Si(100)-(2×1), with one H on each dimer atom, band of the bend of SiH bonded to three Si (6 modes per cell) at the reacting site before the step Si-H* + Hf(NEtMe)4 → Si-Hf(NEtMe)3* + HNEtMe, 1.2 nm² cell
functional: rev-vdW-DF2
remark: not checked against measurements
IR band intensity per simulation cell (electric field along the surface normal): 0.9 km/mol

dimerized Ge(100)-(2×1) slab with one Ge–OH and one Ge–H bond per dimer (all Ge–OH on the same side of the row), band of the C-H stretch of CH2 bonded to C and N (mixed with the symmetric C-H stretch of CH3 bonded to N; the lower in wavenumber of 2 such; one mode per cell) at the reacting site after the step O-H* + Hf(NEtMe)4 → O-Hf(NEtMe)3* + HNEtMe, cell area 1.3 nm²
functional: GGA-PBEsol
remark: not checked against measurements; the product may have lower forms
IR band intensity per simulation cell (electric field along the surface normal): 6.8 km/mol

hydroxylated m-HfO₂(001) with 7.6 bridging OH/nm², band of the antisymmetric C-H stretch of CH3 bonded to Si (6 modes per cell) at the reacting site after the step O-H* + SiMe3(NMe2) → O-SiMe3* + HNMe2, cell area 1.1 nm²
functional: GGA-PBEsol
remark: not checked against measurements; the product may have lower forms; rough, from few k-points
infrared intensity per cell, sum of the two in-plane polarizations: 20 km/mol

OH-terminated amorphous SiO₂ (4.1 OH nm⁻²), band of the bend of OH bonded to Si (mixed with the Si-O stretch of OH bonded to Si; the 3rd highest in wavenumber of 3 such; 2 modes per cell) at the reacting site after the step O-H* + SiMe3Cl → O-SiMe3* + HCl, cell area 1.5 nm²
functional: rev-vdW-DF2
remark: not checked against measurements; one small patch, and a learned potential made the glass; the product may have lower forms
IR band intensity per simulation cell (electric field along the surface normal): 7.0 km/mol